- SrNi4P2, (001) thin film, about 9 Å thick (on the ordered crystal's own axes), with Ca for the outermost Sr: r²SCAN work function 4.00 eV